When Ba₃FeRhO₇ (space group I4mm) is calculated with r2SCAN (remark: the magnetic order is undecided), the net spin moment is 0.41 μB/atom.

We ran r2SCAN+U on Li₄Fe₃VO₈ (space group Cmm2) and found that its mass density is 4.36 g/cc and its energy above the lowest-energy combination of other phases is 21 meV atom⁻¹.

We ran r2SCAN on ε-In₂S₃ (metal: Li, role: anode) and found that its average voltage vs. Li down to 0.05 V is 0.84 V, its lithium storage capacity with a lower cutoff voltage of 0.05 V is 1206 mAh/g and its volume change on Li uptake down to 0.05 V is 199 %.

We ran r2SCAN on BaCu₂O₂F₂ (space group I4₁) and found that its degree of spin polarisation of a current flowing in the best direction is 0.0 %, its max. AM spin splitting is 0.00 eV, its average altermagnetic spin splitting is 0.000 eV and its energy by which the lowest altermagnetic ordering is favored over its best non-AM competitor is -1.5 meV per magnetic atom.